First-principles data

a search for hops corrected in HSE06 (with a learned potential, which alone relaxed some or all structures) predicts that NaInSi<sub>2</sub>O<sub>6</sub> (C2/c, monoclinic) (ion: Cu, by: interstitial, directions: 1) has a HSE06-calculated migration energy E<sub>m</sub> of Cu_i along the easiest route of 1.025 eV.
HSE06 (on a learned potential's structures, which DFT didn't relax again where its forces were small, with any size correction from that potential's own relaxations, and in HSE06's lattice) gives YVO4 (I41/amd) (ion: Cu, by: interstitial, directions: 1) a HSE06-calculated migration energy E<sub>m</sub> of Cu_i along the easiest route of 0.046 eV.
HSE06 (on a learned potential's structures, which DFT didn't relax again where its forces were small, with any size correction from that potential's own relaxations, and in HSE06's lattice) gives scheelite calcium tungsten oxide a HSE06-calculated migration energy E<sub>m</sub> of Cu_i along the easiest route of 1.012 eV.
a search for hops corrected in HSE06 (with a learned potential, which alone relaxed some or all structures) predicts that tetragonal BaO2 (I4/mmm) has a HSE06-calculated migration energy E<sub>m</sub> of Cu_i along the easiest route of 0.157 eV.
HSE06 (on a learned potential's structures, which DFT didn't relax again where its forces were small, with any size correction from that potential's own relaxations, and in HSE06's lattice) gives CrGeSbO6 (P-421m) (ion: Cu, by: interstitial, directions: 1) a HSE06-calculated migration energy E<sub>m</sub> of Cu_i along the easiest route of 1.676 eV.
a search for hops corrected in HSE06 (with a learned potential, which alone relaxed some or all structures) predicts that AlGeO3 (P-31m) (ion: Cu, by: interstitial, directions: 1) has a HSE06-calculated migration energy E<sub>m</sub> of Cu_i along the easiest route of 0.145 eV.
a search for hops corrected in HSE06 (with a learned potential, which alone relaxed some or all structures) predicts that RaCd<sub>2</sub>V<sub>2</sub>O<sub>8</sub> (I4<sub>1</sub>/acd, tetragonal) has a HSE06-calculated migration energy E<sub>m</sub> of Cu_i along the easiest route of 0.608 eV.
a search for hops corrected in HSE06 (with a learned potential, which alone relaxed some or all structures) predicts that BaLa<sub>2</sub>PtO<sub>5</sub> (P4/mbm, tetragonal) has a HSE06-calculated migration energy E<sub>m</sub> of Cu_i along the easiest route of 0.801 eV.
HSE06 (on a learned potential's structures, which DFT didn't relax again where its forces were small, with any size correction from that potential's own relaxations, and in HSE06's lattice) gives monoclinic lanthanum tantalate a HSE06-calculated migration energy E<sub>m</sub> of Cu_i along the easiest route of 0.398 eV.
a search for hops corrected in HSE06 (with a learned potential, which alone relaxed some or all structures) predicts that La<sub>3</sub>GdO<sub>6</sub> (Ia-3, cubic) (ion: Cu, by: interstitial, directions: 1) has a HSE06-calculated migration energy E<sub>m</sub> of Cu_i along the easiest route of 1.376 eV.
HSE06 (on a learned potential's structures, which DFT didn't relax again where its forces were small, with any size correction from that potential's own relaxations, and in HSE06's lattice) gives calcium hafnate (CaHfO<sub>3</sub>) (R3c, rhombohedral) (ion: Cu, by: interstitial, directions: 1) a HSE06-calculated migration energy E<sub>m</sub> of Cu_i along the easiest route of 0.923 eV.
a search for hops corrected in HSE06 (with a learned potential, which alone relaxed some or all structures) gives monoclinic indium germanate a HSE06-calculated migration energy E<sub>m</sub> of Cu_i along the easiest route of 0.614 eV.
a search for hops corrected in HSE06 (with a learned potential, which alone relaxed some or all structures) gives MgAl<sub>2</sub>SiN<sub>4</sub> (I-42m, tetragonal) a HSE06-calculated migration energy E<sub>m</sub> of Cu_i along the easiest route of 1.195 eV.
a search for hops corrected in HSE06 (with a learned potential, which alone relaxed some or all structures) gives y-YDS (ion: Cu, by: interstitial, directions: 1) a HSE06-calculated migration energy E<sub>m</sub> of Cu_i along the easiest route of 0.87 eV.
a search for hops corrected in HSE06 (with a learned potential, which alone relaxed some or all structures) gives YAG (Y3Al5O12) (Ia-3d) a HSE06-calculated migration energy E<sub>m</sub> of Cu_i along the easiest route of 0.412 eV.
a search for hops corrected in HSE06 (with a learned potential, which alone relaxed some or all structures) gives V<sub>3</sub>MoO<sub>6</sub> (R3, rhombohedral) a HSE06-calculated migration energy E<sub>m</sub> of Cu_i along the easiest route of 1.899 eV.
a search for hops corrected in HSE06 (with a learned potential, which alone relaxed some or all structures) gives Hf<sub>3</sub>SiO<sub>8</sub> (I-42m, tetragonal) a HSE06-calculated migration energy E<sub>m</sub> of Cu_i along the easiest route of 0.992 eV.
a search for hops corrected in HSE06 (with a learned potential, which alone relaxed some or all structures) gives orthorhombic zinc silicon nitride a HSE06-calculated migration energy E<sub>m</sub> of Cu_i along the easiest route of 0.502 eV.
HSE06 (on a learned potential's structures, which DFT didn't relax again where its forces were small, with any size correction from that potential's own relaxations, and in HSE06's lattice) predicts that scheelite-type strontium molybdate (I4<sub>1</sub>/a, tetragonal) (ion: Cu, by: interstitial, directions: 1) has a HSE06-calculated migration energy E<sub>m</sub> of Cu_i along the easiest route of 0.905 eV.
a search for hops corrected in HSE06 (with a learned potential, which alone relaxed some or all structures) gives C5A3 (pentacalcium trialuminate) (remark: here with no correction for the supercell's size) a HSE06-calculated migration energy E<sub>m</sub> of Cu_i along the easiest route of 0.834 eV.
a search for hops corrected in HSE06 (with a learned potential, which alone relaxed some or all structures) predicts that GaAlN2 (P3m1) has a HSE06-calculated migration energy E<sub>m</sub> of Cu_i along the easiest route of 0.778 eV.
HSE06 (on a learned potential's structures, which DFT didn't relax again where its forces were small, with any size correction from that potential's own relaxations, and in HSE06's lattice) gives orthorhombic lanthanum gallate (ion: Cu, by: interstitial, directions: 1) (remark: here with no correction for the supercell's size) a HSE06-calculated migration energy E<sub>m</sub> of Cu_i along the easiest route of 0.447 eV.
HSE06 (on a learned potential's structures, which DFT didn't relax again where its forces were small, with any size correction from that potential's own relaxations, and in HSE06's lattice) predicts that praseodymium titanate (Pr<sub>2</sub>Ti<sub>2</sub>O<sub>7</sub>) (P2<sub>1</sub>, monoclinic) has a HSE06-calculated migration energy E<sub>m</sub> of Cu_i along the easiest route of 0.329 eV.
a search for hops corrected in HSE06 (with a learned potential, which alone relaxed some or all structures) predicts that GeSiO<sub>4</sub> (P3<sub>1</sub>21, trigonal) (ion: Cu, by: interstitial, directions: 1) has a HSE06-calculated migration energy E<sub>m</sub> of Cu_i along the easiest route of 0.107 eV.